Computed values

Formula, Space group, System, Theory, Remark, Result
reaction ScFCl2(g) → ScFCl(g) + Cl(g), -, -, ωB97M-V//ωB97X-D3(BJ), not checked against measurements, bond dissociation energy at 0 K 5.18 eV
α-cristobalite SiO2(101) slab with single (Q3) silanols at a coverage of 4.9 nm⁻², -, "surface O atom (bonded to Si, and to In of the adsorbate; accepting an H bond from O; 0.3 Å below the adsorbate-free surface's top heavy atom) beside the adsorbed product of the step O-InMe2* + O3 → O-InMe(CH2-OOOH)* (earlier: InMe3 binds at O-H and loses Me as CH4), coverage = 0.61/nm2", r²SCAN ΔSCF on r²SCAN+rVV10 geometries, "its lab check passed, but had no case like this; the product may have lower forms", "core-level O 1s binding energy (from the vacuum level of the adsorbate-free surface, calibrated to one measured line) 536.50 eV; core-level O 1s binding-energy shift (relative to the substrate's own line) -1.47 eV; initial-state part of the O 1s shift (relative to the substrate's own line) -0.88 eV; final-state (screening) part of the O 1s shift (relative to the substrate's own line) -0.59 eV"
"amorphous mixed oxide of indium, gallium and zinc in the atomic proportions 2:3:1", -, "O atom (bonded to 2 In and 1 Ga; 3.77 Å from the defect) at an O vacancy holding two H (charge 0; as two H on metals; the missing O was bonded to 2 In, 1 Ga and 1 Zn; nearest metals In at 1.8 Å, Ga at 2.1 Å, Zn at 2.4 Å, In at 2.4 Å and In at 3.4 Å)", LAK on r²SCAN geometries, such values missed their lab check; a learned potential made the glass, quadrupole coupling C_Q of ¹⁷O 5.04 MHz
W(110) with 8.0×10¹⁴ F/cm² on its terrace, -, "etch step *WOF3 + *F → WOF4(g) (the W is an adatom, and takes F from the terrace), in-plane supercell area: 1.13 nm2", transition-state theory on r²SCAN+rVV10, not checked against measurements; the products lie above the transition state, log10 of the rate constant of crossing the barrier in s⁻¹ (25 °C) -3.0; log10 of the rate constant of crossing the barrier in s⁻¹ (250 °C) 3.5; log10 of the rate constant of crossing the barrier in s⁻¹ (600 °C) 7.0
ferroelectric o-phase (Pca21) HfO2 (001) layer between two grounded Ta-terminated TaC (111) contacts, -, "NaCl-type TaC strained onto a film of 8 cation planes, sharp-interface monodomain model, polarization relative to the cubic CaF₂-type structure", PBEsol on r²SCAN+rVV10 geometries, not checked against measurements, out-of-plane electric field in the film (negative if it opposes the polarization) 3.2 MV/cm
amorphous Al2O3 film surface with an areal OH density of 7.2/nm², -, "tetrakis(dimethylamido)hafnium adsorbed on a full inhibitor layer of ethanol (bound by EtOH + OH* → C2H5O* + H2O; 5.4 per nm²), less one molecule per cell,, 1.11 nm² periodic slab model", transition-state theory on r²SCAN+rVV10, not checked against measurements; one patch of a glass that a learned potential made; the slab has a lower form; with estimated vibrations, Arrhenius activation energy of molecular desorption (250 °C) 0.76 eV; log10 of the prefactor of molecular desorption in s⁻¹ (250 °C) 19.1; log10 of the rate constant of molecular desorption in s⁻¹ (150 °C) 10.0; log10 of the rate constant of molecular desorption in s⁻¹ (250 °C) 11.8; log10 of the rate constant of molecular desorption in s⁻¹ (350 °C) 12.9
ZrSi2, Cmcm, "neutral Zr vacancy, removed Zr referred to the pure element", RPBE on rescaled r²SCAN geometries, not checked against measurements, defect formation energy 3.37 eV
Pd5HgAs, P4/mmm, r2SCAN structure, HSE06, -, mean Fermi velocity 8.55 ×10⁵ m/s
the gas-phase reaction Ru(CO)4(PMe3) → Ru(CO)3(PMe3) + CO, -, -, PBE0-D3(BJ), this method missed its lab check, bond dissociation enthalpy at 298 K 157.4 kJ/mol; reaction entropy at 298 K and 1 bar 174 J/(mol K)
the gas-phase reaction SiHF3 → SiF3 + H, -, -, a collision-limit estimate on PBE0-D3(BJ) with Lindemann falloff, not checked against measurements, "log10 of an upper bound on the rate constant in s⁻¹ (300 °C, in 100 Pa of N2) -21.0"
"amorphous mixed oxide of indium, gallium and zinc in the atomic proportions 1:3:2", -, "O atom (bonded to 1 In and 2 Ga; 3.39 Å from the defect) at an O vacancy (charge 0; the missing O was bonded to 3 Ga; nearest metals Ga at 1.4 Å, Ga at 1.7 Å, Ga at 1.9 Å, Zn at 3.5 Å and Zn at 3.5 Å)", r²SCAN, not checked against measurements; a learned potential made the glass; with the core hole its sign may differ, initial-state O 1s binding-energy shift (relative to its element's mean in the defect-free film) 0.29 eV; initial-state O 1s binding-energy shift (relative to the same atom without the defect) 0.04 eV
perovskite SrTiO3 supercell of 4 formula units with 1 Ti vacancy and 2 O vacancies, -, "relaxed to zero stress, lowest-energy configuration sampled", r²SCAN+rVV10, not checked against measurements, energy relative to 0.75 perovskite SrTiO3 + 0.25 rock-salt SrO 653.8 meV per formula unit
β-Si3N4, -, "vanadium substitutional on Si, charge +1, atom: N with 2 Si at 1.77 Å and 1 V at 1.80 Å, 1.8 Å from the defect", HSE06 ΔSCF on r²SCAN geometries, such values missed their lab check, core-level N 1s binding-energy shift (relative to the same site in the perfect crystal) 0.80 eV; core-level N 1s binding-energy shift (relative to the mean over N's sites in the perfect crystal) 0.90 eV
the reaction SiH2F2* → SiH2F* + F* on Si-terminated Mo3Si(110), -, -, rev-vdW-DF2, not checked against measurements, reaction energy (each species adsorbed separately) 0.49 eV
"As DB with one Al, one Ga and one In back bond near the Al2O3/As-terminated In0.5Ga0.5As(001) interface", -, "1.0 Å into the In0.5Ga0.5As from interface 2, the lower As-terminated (001) face of In0.5Ga0.5As against Al2O3, total charge 0, reaction: As• + NH3 → As-NH2 + H", HISS, "one path at one site in one model; the dangling bond's spin starts on another atom; the bonds that change differ from those named; the released atom ends up bonded, not free; not checked against measurements", forward barrier 1.15 eV; reverse barrier 1.54 eV; reaction energy (final less initial state) -0.39 eV
"Ir(111), with a quarter layer of O in fcc hollows (2×2)", -, "S atom (bonded to H and C, and to Ir of the surface) of intact adsorbed EtSH, coverage 0.98 per nm²", RPBE ΔSCF on r²SCAN+rVV10 geometries, not checked against measurements, "core-level S 2p3/2 binding-energy shift (relative to S bonded to H and C in gaseous EtSH, after adding the adsorbate-free surface's work function) -0.17 eV"
"H-covered Si(001)-2×1, calculated in a cell of four dimers", -, "reaction H* + H* → H2(g) (recombinative desorption) at the two atoms of one dimer (Si-H and Si-H), 1.18 nm² simulation cell", r²SCAN+rVV10, not checked against measurements, "reaction energy (to the separated products) 2.22 eV; reaction energy (to the adsorbed products, before desorption) 2.18 eV; desorption energy of the gaseous product 0.04 eV"
Pb2ZrTiO6, R3m, "Ga on Pb's site, on the 3a site with 9 O neighbours at a mean 2.77 Å", DD-RSH-CAM, -, "distance from the Ga atom to its nearest neighbour, O (charge +1) 1.87 Å; displacement of the Ga atom from the lattice site (charge +1) 1.42 Å; distance from the Ga atom to its nearest neighbour, O (charge -1) 2.12 Å; displacement of the Ga atom from the lattice site (charge -1) 0.27 Å"
hafnium adatom on molybdenum (110), -, -, transition-state theory on r²SCAN+rVV10, this method missed its lab check on barriers, rate per path of hopping in the easiest direction (25 °C) 1.1e+06 s⁻¹; rate per path of hopping in the easiest direction (100 °C) 1.8e+07 s⁻¹; rate per path of hopping in the easiest direction (250 °C) 4.4e+08 s⁻¹; rate per path of hopping in the easiest direction (400 °C) 2.5e+09 s⁻¹
"slab model of the orthorhombic Pca21 HfO2 (001) surface (free-standing, 6 cation layers)", -, "polar axis along c, 1×2 supercell (52 Å²) with 2 OH⁻ adsorbed on the positive surface and 2 H⁺ on the negative surface, 2 Sc substituting for Hf and 1 oxygen vacancy, dopants in the outermost cation layer of the negative polar surface", r²SCAN+rVV10, not checked against measurements, solution energy (taking up bixbyite Sc2O3 and giving off monoclinic HfO2) -0.325 eV per Sc
an isolated pair of neutral B and Cu atoms, -, "lowest electronic state found, classical scattering by the repulsive part of the potential, by centre-of-mass energy", scalar-relativistic MP2, not checked against measurements, momentum-transfer cross section (at 100 eV) 1.80 Å²; momentum-transfer cross section (at 300 eV) 1.02 Å²; momentum-transfer cross section (at 1000 eV) 0.457 Å²; momentum-transfer cross section (at 3000 eV) 0.184 Å²
amorphous InGaZnO4, -, "O atom (neighbours Ga at 1.90 Å (which has 4 O), In at 2.11 Å (5 O), In at 2.13 Å (5 O); 2.66 Å from the defect) at an O vacancy holding one H (charge -1; as H on metal; the missing O was bonded to 1 In, 1 Ga and 1 Zn; nearest metals In at 1.8 Å, Zn at 1.9 Å, Ga at 2.1 Å, In at 2.7 Å and In at 3.5 Å)", HSE06 on r²SCAN geometries, "such values missed their lab check; a learned potential made the glass; it may ionize in a larger cell; metals trap two of the electrons, and in HSE06 such forms are almost never as stable as charge +1", quadrupole coupling C_Q of ¹⁷O 3.83 MHz; field-gradient asymmetry η 0.53
a 5-atom Al cluster on monolayer h-BN, -, lowest heaped or upright form, r²SCAN+rVV10, -, shortest Al-Al distance within the cluster 2.47 Å; shortest distance to a surface N atom 3.41 Å; net Hirshfeld spin moment on the cluster 0.9 μB; adhesion energy against the free cluster frozen in this shape (positive if bound) 0.64 eV
hydroxylated beta-Ga2O3 (010) surface with 5.8 terminal and 5.8 bridging OH groups per square nanometre, -, "reaction O-H* + ZrCl4 → O-ZrCl3* + HCl (first ligand exchange), 1.37 nm² simulation cell", rev-vdW-DF2//r²SCAN+rVV10, not checked against measurements; other bonds change too, "reaction energy (from the separated reactants to the separated products) -1.20 eV; reaction energy (from the separated reactants to the adsorbed products, before desorption) -1.60 eV; desorption energy of the gaseous product 0.41 eV"